First-principles data

Calculations on alpha-WP2 ([100] axis strained uniaxially by -1.5%) with HSE06 yield a density of states within about 0.2 eV of the Fermi energy of 0.161 states/eV per atom, an elastic strain energy of 4.503 meV/atom and an axial stress under uniaxial loading (tensile positive) of -6.704 GPa.
Calculations on RuPt2AuAl2 (space group P-4m2, no. 115) with PBEsol (remark: without LO-TO splitting) yield a highest optical phonon frequency at Γ of 346 1/cm.
With PBEsol, we obtain for Hf2N2Se (space group Immm, no. 71) a lowest zone-center optical phonon frequency (negative if imaginary) of 47.25 1/cm, a one-third of the trace of the high-frequency dielectric tensor of 8.551, an average κ_L at 300 K of 9.755 W/mK, an isotropic average of the lattice thermal conductivity tensor at 300 K in the absence of isotopic disorder of 9.906 W/mK and an orientationally averaged refractive index in the long-wavelength limit of 2.924.
Calculations on Ca2PdNiZn (space group Imm2, no. 44) with r²SCAN yield an average volume per atom of 20 Å³ per atom.
With PET-OMAD-S (machine-learned potential), we obtain for CaTlSbBr6 (space group P312, no. 149) a Hill shear modulus of 4.91 GPa, a modulus of elasticity (Hill average) of 13.26 GPa, an elastic stiffness constant C11 of 26.59 GPa, an elastic stiffness constant C12 of 16.50 GPa, an elastic stiffness constant C13 of 10.88 GPa and an elastic stiffness constant C33 of 14.30 GPa.
Calculations on RuPtCoNi5 (space group P4/mmm, no. 123) with PBEsol yield an elastic stiffness constant C13 of 196.2 GPa, an elastic stiffness constant C33 of 334.0 GPa, an elastic stiffness constant C44 of 150.6 GPa, a highest spin moment of any atom of 1.768 μ_B, a Hill-averaged Poisson ratio of 0.301 and an isotropic aggregate V_P of 5.771 km/s.
Calculations on CrGa2S4 (space group P-3m1) (+0.75% biaxial strain in the (0001) plane) with HSE06 yield a highest spin moment of any atom of 3.691 μ_B.
With r2SCAN+D3(BJ)-ATM, we obtain for K3Sc3TeSe5 (space group Cm, no. 8) (remark: doubtful: it includes the strain energy of another functional's geometry) a ΔH_f of -1.8 eV/atom.
With HISS, we obtain for NiAuAgIn (space group I-4m2, no. 119) a calculated energy gap of 0.0 eV.
With BEEF-vdW, we obtain for Ga2Te5 (space group Cmc21) a directionally averaged hole effective mass (harmonic mean) of 0.915 m_e.
With LDA+SOC, we obtain for Cu3SbS4 (space group P-43m, no. 215) a calculated energy gap of 0.0 eV. When Cu3SbS4 (famatinite, I-42m) is measured, the band gap is 0.74 eV (298 K).
With HISS, we obtain for MgBi4O8 (space group P-1, no. 2) ((001) biaxial strain, ε = +2%) a calculated smallest valence-to-conduction band gap at the same k-point of 2.741 eV, an elastic strain energy of 6.580 meV/atom and a direction-averaged in-plane stress σ_ip (positive for tension) of 3.402 GPa.
With r2SCAN+D3(BJ), we obtain for LaYTa2O8 (space group P2, no. 3) ((001) biaxial strain, ε = +1.2%) a one-third of the trace of the high-frequency dielectric tensor of 4.307 and an orientationally averaged refractive index in the long-wavelength limit of 2.075.
Calculations on Ti2WIn (space group P4/mmm, no. 123) with HSE03+SOC yield a K_0 of 147 GPa.
Calculations on Zr2GeN (space group P63/mmc) with HSE03+SOC yield an average volume per atom of 16 Å³ per atom.
Calculations on Cs3NaAuI2Cl (space group Pm) with r²SCAN yield a ΔH_f of -1.5 eV/atom.
Calculations on Hf2PdAl3 (space group R-3m, no. 166) with PBEsol yield a K_0 of 142 GPa.
With r2SCAN+D3(BJ)-ATM, we obtain for Na2KPO4 (space group I-42m, no. 121) a one-third of the trace of the high-frequency dielectric tensor of 2.298, an orientationally averaged refractive index in the long-wavelength limit of 1.516 and a birefringence (n_e − n_o) of 0.012.
With r²SCAN, we obtain for Sc4As3S (space group Cmmm, no. 65) a lattice parameter a of 7.659 Å, a b-axis length of 10.82 Å, a lattice constant c of 3.828 Å, a density of 4.571 g/cm³, a mean nearest-neighbor separation of 2.704 Å and an average distance from Sc to its 6 nearest neighbors of 2.707 Å.
Calculations on BaCuGa (space group P-6m2, no. 187) (with the lattice vectors of BaPdGa) with r²SCAN (remark: without LO-TO splitting) yield a highest optical phonon frequency at Γ of 153 1/cm.
With PBEsol, we obtain for MgZn2S3 (space group R3m, no. 160) an average volume per atom of 20 Å³ per atom.
With HSE06+D3(BJ), we obtain for BiSbAs2 (space group R3m, no. 160) (remark: without LO-TO splitting) a highest optical phonon frequency at Γ of 223 1/cm.
With HSE06+D3(BJ), we obtain for ordered In0.25Al0.75Se (space group P6_3mc, no. 186) (at 1.5 GPa) a calculated smallest valence-to-conduction band gap at the same k-point of 2.541 eV.
With PBEsol, we obtain for Sr4Sb2O (space group I4mm, no. 107) ([001] axis strained uniaxially by -2%) a lattice parameter a of 4.942 Å, a lattice constant c of 16.85 Å, a density of 4.923 g/cm³, a mean nearest-neighbor separation of 2.802 Å, a shortest O nearest-neighbour distance of 2.471 Å and a longest O bond length in the first coordination shell of 2.820 Å.
Calculations on CdI2-type HfSe2 with LDA (remark: without LO-TO splitting) yield a highest optical phonon frequency at Γ of 221 1/cm.
With PET-MAD-S 1.6 (machine-learned potential), we obtain for Ta2VCN2 (space group Cm) a Hill shear modulus of 208.7 GPa, a modulus of elasticity (Hill average) of 498.2 GPa, a Hill-averaged Poisson ratio of 0.194, an isotropic aggregate V_P of 6.731 km/s, a transverse sound velocity v_t of the polycrystalline aggregate of 4.149 km/s and a Debye temperature from elastic constants of 625.5 K.
With BEEF-vdW, we obtain for LaYRu2Si2 (space group P4mm) a ΔH_f of -0.8 eV/atom.
With r²SCAN, we obtain for Mo6AlSi (space group Pm-3, no. 200) an electron-phonon resistivity at 300 K of 17 uOhm cm.
With LDA+SOC, we obtain for ordered TiSiTe0.5Se0.5 (space group P4mm, no. 99) a density of states within about 0.2 eV of the Fermi energy of 0.214 states/eV per atom.
With OFR2, we obtain for Ti2TaNbC4 (space group P4mm) an average volume per atom of 11 Å³ per atom.
Calculations on ordered K0.5Na0.5LiSe (space group P4mm, no. 99) with PBEsol (remark: doubtful) yield a directionally averaged hole effective mass (harmonic mean) of 0.676 m_e.
Calculations on NbCdBr4 (space group C2/m, no. 12) (with the lattice vectors of NbCdI4) with HISS+SOC yield a density of states within about 0.2 eV of the Fermi energy of 0.309 states/eV per atom.